dicobalt hexacarbonyl tert-butylacetylene adsorbed on bare TiN(111), ending in Ti, intact molecule, surface coverage 0.68 nm^-2
functional: r2SCAN+rVV10
remark: partly dissociated, with a bond stretched by over 18%; may include a change of the slab's magnetic state; the slab's magnetism is unchecked; the slab's magnetism is probably much exaggerated; at best metastable, as a reacted form is lower in r2SCAN+rVV10
deformation energy of the surface: 1.11 eV
deformation energy of the adsorbate: 14.56 eV
interaction energy of the deformed adsorbate and surface: -28.93 eV
nonlocal dispersion term of the adsorption energy: -1.42 eV

intermediate minimum on the reaction profile for Ge–O scission by the F⁻ anion in the water-solvated GeO2 model cluster Ge(OH)3-OGe(OH)3, no further explicit waters, etchant at 1 mol/L, associative path; at this point: adduct
functional: ωB97M-V/SMD//B3LYP-D4
Ge-O Wiberg bond order (bond to the leaving group): 0.56
intrinsic atomic orbital charge on the central Ge: 1.75 e
intrinsic atomic orbital charge on the leaving O: -0.98 e
Ge-F Wiberg bond order (new bond): 0.47

InGaZnO4 (indium gallium zinc oxide) [P2/m], N_O-Sn_In complex, ordered cation sublattice, sites In(6 O, d̄ = 2.19 Å) and O(3 In + 1 Zn, d̄ = 2.12 Å), M = 2 μB at q = +2 and 1 μB at q = +1, metastable state for q = +1
functional: HISS
remark: one charge is never the lowest (negative U); the pair isn't bound at some charges
mass-weighted displacement ΔQ between the charge states (+2/+1): 3.53 amu^½ Å
largest displacement of an atom between the charge states (+2/+1): 0.20 Å

GaSb (gallium antimonide), vanadium incorporated on the gallium sublattice, under the most favourable growth conditions for the dopant, Δμ_V = -0.36 eV and Δμ_Ga = -0.29 eV relative to the elemental phases
functional: r2SCAN+rVV10 with HSE06 band edges
remark: an unsure finite-size correction; the defect may not keep this charge in a larger cell; not checked against measurements
formation energy with Fermi level at valence band top (charge -2): 3.49 eV

MgO (magnesium oxide), Al_Mg-Ti_Mg complex, charge 0, spin 3/2, about C2v symmetry, nucleus: O with 5 Mg at 2.00 to 2.10 Å and 1 Ti at 2.23 Å, 2.23 Å from the atom with the most spin, mean of 2 alike, the higher in isotropic coupling's size of 2 such
functional: DD-PBE0 on HSE06 geometries
isotropic ¹⁷O hyperfine coupling a: -1.94 MHz
axial ¹⁷O hyperfine coupling b (A∥ = a + 2b): 1.28 MHz
quadrupole coupling eQVzz/h of ¹⁷O: -0.08 MHz
net spin on the atom (in its Voronoi cell): 0.072 electrons

BAs [F-43m], under [221] uniaxial tensile stress
functional: r²SCAN
true tensile stress (at 1% tensile strain): 3.22 GPa
true tensile stress (at 2.5% tensile strain): 7.72 GPa
true tensile stress (at 5% tensile strain): 14.3 GPa
true tensile stress (at 7.5% tensile strain): 19.8 GPa
true tensile stress (at 10% tensile strain): 24.1 GPa
true tensile stress (at 12.5% tensile strain): 27.3 GPa

SiH2Cl adsorbed on Si-terminated tetragonal MoSi2(112) precovered with 3.6 (Cp) per nm², 1.65 nm² of surface per periodic cell
functional: optB88-vdW//rev-vdW-DF2
remark: the same calculation in rev-vdW-DF2 missed its lab check on clean surfaces; an adsorbed state may be short-lived; the search may have missed a lower arrangement of the layer; the clean surface's cell may differ in width
change in adsorption energy from the clean surface (positive if weaker): 0.80 eV

α-quartz SiO2 [P3221], C_O-Hf_Si complex, lowest-energy configuration for each charge state
functional: HSE06
remark: depends on the cell's size; not checked against measurements
relaxation volume (charge +1, Fermi level at the valence band top): 9.6 Å³
relaxation volume (charge +1, Fermi level at the conduction band bottom): 26.5 Å³

clean (2 × 1) Si(001) surface, band of the wag of GeH2 bonded to Ge (one mode per cell) at the reacting site after the step Ge2H6(g) → Ge2H5* + H* (at neighbouring atoms of two dimers in one row (bare Si and bare Ge)), cell covering 2.4 square nanometres
functional: r2SCAN+rVV10
remark: the product may have lower forms
harmonic wavenumber: 503 cm-1
harmonic wavenumber with D in place of H: 366 cm-1

(100) germanium substrate, originally bare with buckled dimers in a p(2×2) pattern, that has taken up 4.7 × 10¹⁴ F atoms cm⁻², recoil ejection of GeF from the surface, 6.046 eV of recoil energy imparted along the outward normal to the entire GeF moiety, attached via 3 Ge–Ge bonds with its Ge lying 1.64 Å beneath the topmost atom, 1.28 nm² simulation cell, 0 K, single run
functional: r2SCAN molecular dynamics
gain in potential energy (at 15.45 fs): 0.79 eV
gain in potential energy (at 32.18 fs): 2.25 eV
gain in potential energy (at 51.3 fs): 3.11 eV
gain in potential energy (at 74.18 fs): 3.28 eV
gain in potential energy (at 100.33 fs): 3.41 eV
gain in potential energy (at 129.75 fs): 3.90 eV

monoclinic HfO2, In_Hf-v_O complex, lowest-energy configuration for each charge state
functional: DD-r2SCAN
remark: not checked against measurements
lowest principal value of the elastic dipole (positive if it expands the crystal) (charge -1, Fermi level at the valence band top): -0.3 eV
middle principal value of the elastic dipole (positive if it expands the crystal) (charge -1, Fermi level at the valence band top): 1.3 eV
highest principal value of the elastic dipole (positive if it expands the crystal) (charge -1, Fermi level at the valence band top): 2.9 eV

missing oxygen atom with 2 added hydrogen atoms near the Si(001)/HfO2 interface, in amorphous HfO2, 6.5 Å from interface 1, where the upper (001) face of Si meets HfO2
functional: HSE06
remark: one site in one model
net spin moment (charge state 0): 0.00 μB

balanced reaction 3 HfF4 + 6 (CH3)2NNH2 → Hf3N4 + 6 CH3NCH2 + 2 NH3 + 12 HF (solid Hf3N4, all other species gaseous)
functional: RPBE//rev-vdW-DF2
remark: this method missed its lab check, putting depositions too far uphill
electronic reaction energy: 9.88 eV
reaction free energy with each gas at 1 bar (200 °C): 1.68 eV
reaction free energy with each gas at 1 bar (300 °C): 0.18 eV
reaction free energy with each gas at 1 bar (400 °C): -1.33 eV

clean Rh(111) surface, band of the C-C stretch of CH3 bonded to C (2 modes per cell) at the reacting site after the step ZnEt2 → ZnEt* + Et*, cell covering 1.0 square nanometres
functional: r2SCAN+rVV10
remark: the product may have lower forms
mean length of the stretching bonds: 1.518 Å
Cartesian force constant between the bond's two atoms (along the bond): 18.7 eV/Å²

bare Ru(0001), band of the Ta-Cl stretch of Cl bonded to Ta (one mode per cell) at the reacting site after the step TaCl5 → TaCl4* + Cl*, 1.0 nm² cell
functional: r2SCAN+rVV10
remark: such values missed their lab check in r2SCAN+rVV10; the product may have lower forms
harmonic wavenumber: 369 cm-1

isolated Sb adatom at a close-packed step edge of Ni(100)
functional: r2SCAN+rVV10
remark: not checked against measurements
adsorption energy at the step's foot, from the free atom (negative if bound): -5.041 eV